Computed values

With SevenNet-l3i5 (machine-learned potential), we obtain for HfZr3Ti2N6 (P-3m1) (+3% uniaxial strain along [11-20], other dimensions held) an E_strain of 12.36 meV/atom and a tension-positive uniaxial stress of 11.36 GPa.
Calculations on Pt (Fm-3m) (+1.6% biaxial strain in the (001) plane) with MEAM (force field) yield an E_strain of 5.472 meV/atom and an average of the two in-plane principal stresses (tension taken as positive) of 3.482 GPa.
Calculations on Ba2SrTi3O9 (Pmm2, No. 25) (+1% strain along the [100] axis, no transverse cell relaxation) with DFT (r2SCAN) yield an E_strain of 1.004 meV/atom and a tension-positive uniaxial stress of 2.991 GPa.
Calculations on Na3As-type Rb3Sb (biaxially strained by -1.2% in the (0001) plane) with DFT (PBEsol) yield an E_strain of 1.392 meV/atom and an average of the two in-plane principal stresses (tension taken as positive) of -0.379 GPa.